Task: estimate the r2SCAN+rVV10 result for C16H16N2O3S [P-1].
Answer: electron mass (at 8° from the normal to the bc plane) 14 m_e and electron mass (at 12° from [01−1]) 16 m_e

Q: What does r²SCAN give for F6HgLaNa [P3]?
A: The electron mass (in the ab plane) is 0.77 m_e and the electron mass (along c) is 0.61 m_e.

Q: What does r2SCAN+U give for B2Ca2FeO6 [C2/m]?
A: The electron mass (at 12° from c) is 13 m_e and the electron mass (along b) is 29 m_e.

Q: What does r²SCAN give for LiInNb3Cl9 [P-1]?
A: The electron mass (at 19° from the normal to the bc plane) is 7.9 m_e, the electron mass (at 10° from [011]) is 14 m_e and the electron mass (at 22° from [01−1]) is 24 m_e.

Task: estimate the r2SCAN+rVV10 result for BiCsGeTe3 [P21/m].
Answer: electron mass (along b) 0.12 m_e, electron mass (at 2° from a) 0.85 m_e and electron mass (at 2° from the normal to the ab plane) 7.4 m_e

Q: What does r2SCAN+rVV10 give for BrCl5Cs2Re [I4mm]?
A: The electron mass (in the ab plane) is 2.3 m_e.

Task: estimate the r2SCAN+rVV10 result for K2PbTe4U [P2/m].
Answer: electron mass (along b) 2.6 m_e and electron mass (at 3° from [10−1]) 24 m_e

Task: estimate the r²SCAN result for CrO6PtSn [P42nm].
Answer: electron mass (in the ab plane) 4.1 m_e and electron mass (along c) 6.4 m_e

Task: estimate the r²SCAN result for FNaO4VY [C2/m].
Answer: electron mass (at 2° from [10−1]) 1.5 m_e, electron mass (along b) 2.0 m_e and electron mass (at 20° from [101]) 2.6 m_e

Task: estimate the r2SCAN+rVV10 result for C16H16Br2O4S2 [C2/c].
Answer: electron mass (along b) 5.3 m_e, electron mass (at 5° from [101]) 10 m_e and electron mass (at 12° from [10−1]) 49 m_e

Q: What does r²SCAN give for Eu(CH3ON)2(HCO2)3 [C2]?
A: The electron mass (at 3° from a) is 12 m_e and the electron mass (along b) is 34 m_e.

Task: estimate the r2SCAN+rVV10 result for ClHgPo [C2/m].
Answer: electron mass (along b) 0.056 m_e, electron mass (along [101]) 0.28 m_e and electron mass (at 26° from c) 0.38 m_e

Q: What does r2SCAN+rVV10 give for C15H14N2O4 [C2/c]?
A: The electron mass (along b) is 2.2 m_e, the electron mass (at 16° from a) is 11 m_e and the electron mass (at 16° from the normal to the ab plane) is 25 m_e.

Task: estimate the r²SCAN result for K5VO4F2 [Amm2].
Answer: electron mass (along c) 4.3 m_e, electron mass (along b) 11 m_e and electron mass (along a) 37 m_e

Q: What does r²SCAN give for LaNOSr [Pbcm]?
A: The electron mass (along c) is 0.51 m_e, the electron mass (along b) is 0.55 m_e and the electron mass (along a) is 1.1 m_e.

Task: estimate the r2SCAN+rVV10 result for CaF10Te2 [C2/c].
Answer: electron mass (at 17° from the normal to the bc plane) 1.1 m_e, electron mass (along b) 1.5 m_e and electron mass (at 17° from c) 3.4 m_e

Task: estimate the r²SCAN result for F6Fr3Lu [I4/m].
Answer: electron mass (in the ab plane) 0.39 m_e and electron mass (along c) 0.45 m_e

Q: What does r²SCAN give for CaO3Si [P21/m]?
A: The electron mass (at 10° from a) is 0.48 m_e, the electron mass (along b) is 0.49 m_e and the electron mass (at 10° from the normal to the ab plane) is 0.54 m_e.

Q: What does r²SCAN give for BiF6KMg [P-31c]?
A: The electron mass (in the ab plane) is 1.4 m_e and the electron mass (along c) is 1.6 m_e.

Q: What does r2SCAN+rVV10 give for Sb(CH3)(N3)2 [P-1]?
A: The electron mass (at 16° from the normal to the ab plane) is 1.9 m_e, the electron mass (at 16° from [1−10]) is 2.8 m_e and the electron mass (at 8° from [110]) is 8.4 m_e.

Task: estimate the r2SCAN+rVV10 result for Ba3CeP6Th2 [C2/m].
Answer: electron mass (at 4° from the normal to the ab plane) 0.95 m_e and electron mass (across that direction) 1.0 m_e

Task: estimate the r²SCAN result for Ba2O3Sr [Fddd].
Answer: electron mass (along b) 0.52 m_e, electron mass (along a) 0.53 m_e and electron mass (along c) 0.54 m_e

Task: estimate the r²SCAN result for NaCdVO4 [Cmcm].
Answer: electron mass (along c) 0.98 m_e, electron mass (along a) 1.6 m_e and electron mass (along b) 1.9 m_e

Q: What does r²SCAN give for BaO8Tc2 [C2/m]?
A: The electron mass (at 7° from [101]) is 2.1 m_e, the electron mass (at 8° from [10−1]) is 3.1 m_e and the electron mass (along b) is 17 m_e.

Q: What does r2SCAN+U give for IrLa2NiO6 [P-1]?
A: The electron mass (at 2° from [1−11]) is 4.8 m_e, the electron mass (at 19° from [11−1]) is 7.8 m_e and the electron mass (at 22° from [1−1−1]) is 36 m_e.

Q: What does r²SCAN give for BaF5Rh [C2/c]?
A: The electron mass (along c) is 0.52 m_e and the electron mass (normal to the bc plane) is 25 m_e.

Task: estimate the r²SCAN result for F6HfNaRb [P-31c].
Answer: electron mass (in the ab plane) 0.61 m_e and electron mass (along c) 0.63 m_e

Q: What does r²SCAN give for Bi2O5Sn [Pnma]?
A: The electron mass (along b) is 0.38 m_e, the electron mass (along c) is 0.96 m_e and the electron mass (along a) is 4.8 m_e.

Task: estimate the r²SCAN result for Al3N4Sc [Cm].
Answer: electron mass (along b) 0.31 m_e, electron mass (at 8° from the normal to the ab plane) 0.32 m_e and electron mass (at 8° from a) 0.41 m_e

Q: What does r2SCAN+rVV10 give for AgCs2I6Pm [P-3m1]?
A: The electron mass (in the ab plane) is 0.56 m_e and the electron mass (along c) is 8.6 m_e.

Q: What does r2SCAN+rVV10 give for AlAsGa2Se3 [Cm]?
A: The electron mass (along b) is 0.12 m_e, the electron mass (along c) is 0.12 m_e and the electron mass (normal to the bc plane) is 0.27 m_e.

Task: estimate the r²SCAN result for HfO4Zr [I41md].
Answer: electron mass (in the ab plane) 0.80 m_e and electron mass (along c) 2.1 m_e